First-principles data

Q: What does r2SCAN + T-matrix and Boltzmann transport give for a substitutional As impurity at the Hf site in m-hafnium(IV) oxide (defects of charge +1 at 1 x 10^20 /cm^3, no scattering by free electrons or holes, axis convention c > b > a) (remark: this method missed its lab check on dopants that give free carriers; the defect's scattering is probably a little low; the host's anharmonic force constants fit less well than usual)?
A: The lattice thermal conductivity at 300 K (along a) is 11.3 W/(m K), the lattice thermal conductivity at 300 K (along b) is 12.2 W/(m K) and the lattice thermal conductivity at 300 K (perpendicular to a and b) is 9.65 W/(m K).

Task: estimate the GGA-PBEsol result for HfO2:Ba (Pca2₁, 6.25% cation-site substitution, 3.12% of O sites vacant for charge balance) (coherently strained (111) film, -2% biaxial, disorder represented by one Hf30Ba2O62 quasirandom cell, single ferroelectric domain, 1-axis long, 3-axis parallel to the fluorite-referenced polarization) (remark: not checked against measurements).
Answer: piezoelectric constant d33,f of a clamped film (along its normal) -19.92 pm/V

Task: estimate the r2SCAN+rVV10 result for the Ge(110) surface with each top-layer Ge bonded to one H, after 8.8 O/nm² are adsorbed (1.36 nm² supercell) (remark: this method missed its lab check on level shifts).
Answer: shift of the vacuum level from the unmodified surface (against the potential deep in the slab) 1.46 eV

Q: What does r²SCAN give for Hf at the Σ3 (112)[1-10] symmetric tilt grain boundary in fcc Cu (substituting on the most compressed Cu site, one solute atom per 0.63 nm²) (remark: this method missed its lab check)?
A: The segregation energy from a substitutional site in bulk Cu (negative if bound) is 0.45 eV.

Q: What does rev-vdW-DF2 give for an ordered monolayer of the carboxylic acid C7HF5O2 (R-COOH → RCOO* + H*, R = pentafluorophenyl, H* on a surface anion) on clean rutile TiO2(110) slab (surface density 3.49 molecules per nm², 2 in each cell) (remark: this kind of calculation missed its lab check; sensitive to the slab's thickness)?
A: The monolayer thickness (from the uncoated surface's top atom to the molecules', not counting H) is 6.8 Å.

Q: What does scalar-relativistic r2SCAN give for an isolated neutral Lu–Lu atom pair (for the lowest-energy unrestricted determinant found)?
A: The net number of unpaired spins (0.9 Å apart) is 0.00, the net number of unpaired spins (1 Å apart) is 0.00, the net number of unpaired spins (1.1 Å apart) is 0.00, the net number of unpaired spins (1.2 Å apart) is 2, the net number of unpaired spins (1.3 Å apart) is 4 and the net number of unpaired spins (1.4 Å apart) is 4.

Task: estimate the r2SCAN+rVV10 on r2SCAN geometries result for an extra Ir atom in amorphous WO3 (charge +2, Fermi level at mid-gap, mean over cells' lowest sites) (remark: not checked against measurements; a learned potential made the glass; the glass settled further in some cells; charge or spin leaves the guest in some cells).
Answer: solution energy (against bulk Ir) -0.02 eV and solution energy (against a free Ir atom) -7.60 eV

Q: What does RPBE//rev-vdW-DF2 give for the reaction Al(CH3)3* → Al(CH3)2* + CH3* on Al-terminated θ-CuAl2(001) precovered with 3.8 (Cp) per nm² (supercell area of 1.83 nm²) (remark: this method puts whole depositions too far uphill; the surface itself rearranges; an adsorbed state may be short-lived; the search may have missed a lower arrangement of the layer)?
A: The reaction energy (each species adsorbed separately) is 1.51 eV.

Q: What does PBEsol (partly with r2SCAN force constants) + T-matrix and Boltzmann transport give for interstitial N in zinc-blende BP (F-43m) (charge -1, no free-carrier scattering) (remark: the same calculation in r2SCAN missed its lab check on dopants that give free carriers; may not be converged in the phonon mesh; from a small supercell, whose images affect the defect strongly; rough, as an atom is too loosely held to be harmonic)?
A: The lattice thermal conductivity at 300 K (1e17 defects/cm³) is 495 W/(m K), the lattice thermal conductivity at 300 K (1e18 defects/cm³) is 487 W/(m K), the lattice thermal conductivity at 300 K (1e19 defects/cm³) is 430 W/(m K), the lattice thermal conductivity at 300 K (1e20 defects/cm³) is 261 W/(m K) and the lattice thermal conductivity at 300 K (1e21 defects/cm³) is 97.0 W/(m K).

Q: What does r2SCAN with half a core hole give for an O atom (of a hydroxyl; neighbours Ga at 2.02 Å (which has 6 O), Zn at 2.08 Å (4 O); H at 0.987 Å; 0.99 Å from the defect) at interstitial H (charge +1; as a hydroxyl; nearest metals Zn at 2.3 Å, Ga at 2.5 Å, Ga at 2.6 Å, In at 2.6 Å and In at 2.9 Å) in amorphous In-Ga-Zn-O (In:Ga:Zn = 2:1:3) (broadening width 1 eV, energies corrected to reproduce the experimental peak in ZnO) (remark: not checked against measurements; a learned potential made the glass)?
A: The peak cross-section of the O K-edge absorption (1st of 2 peaks) is 1.11 Mb and the peak cross-section of the O K-edge absorption (2nd of 2 peaks) is 1.27 Mb.

Q: What does rev-vdW-DF2 give for cyclo[C(CC)CHCHCHCH](ads) on RuAl(110), Al/Ru-terminated?
A: The shortest bond from adsorbate C to surface Ru is 1.91 Å, the shortest bond from adsorbate C to surface Al is 2.21 Å and the longest C-C bond length within the adsorbate is 1.51 Å.

Task: estimate the HSE06//r2SCAN+rVV10 result for the removal of one surface atom as MgBr2(g) on pristine MgO(100) after adsorption of 2.8 HBr/nm² (1.41 nm² supercell) (remark: not checked against measurements; a rebuilt layer, which a real surface needn't reach; an upper bound).
Answer: removal energy (at the easiest site found, with any ligands taken from the surface) 1.89 eV